First-principles data

S_O–W_Hf in monoclinic HfO₂ (space group No. 14) (charge 0, spin 1, on the O site with 3 Hf at a mean 2.08 Å, about C1 symmetry, nucleus: Hf with 6 O at 2.03 to 2.34 Å and 1 S at 2.39 Å, 4.4 Å from the atom with the most spin) was studied in r2SCAN on HSE06 geometries (remark: hardly checked against measurements for such a metal; the isotropic part lacks core polarization), where its isotropic ¹⁷⁷Hf hyperfine coupling a equals 11.6 MHz and its axial ¹⁷⁷Hf hyperfine coupling b (A∥ = a + 2b) equals 0.83 MHz.
Within DD-PBE0 on HSE06 geometries, F_O–Mg_Hf in ZrHfO₄ (space group No. 7) (polar orthorhombic phase, Hf and Zr in alternate (001) planes, charge 0, spin 1/2, on the O site with 1 Hf and 2 Zr at a mean 2.11 Å, about C1 symmetry, nucleus: Hf with 7 O at 2.02 to 2.26 Å, 2.26 Å from the atom with the most spin) (remark: this charge is never the stable one; the isotropic part lacks core polarization) is found to have an isotropic ¹⁷⁷Hf hyperfine coupling a of -14.5 MHz and an axial ¹⁷⁷Hf hyperfine coupling b (A∥ = a + 2b) of -0.53 MHz.
Within DD-PBE0 on HSE06 geometries, Si on Hf's site next to Si on Hf's site in HfSiO4 (space group I41/amd) (charge +1, spin 1/2, about C1 symmetry, nucleus: Hf with 8 O at 1.98 to 2.35 Å, 2.35 Å from the atom with the most spin) (remark: the isotropic part lacks core polarization) is found to have an isotropic ¹⁷⁷Hf hyperfine coupling a of -12.0 MHz and an axial ¹⁷⁷Hf hyperfine coupling b (A∥ = a + 2b) of -0.49 MHz.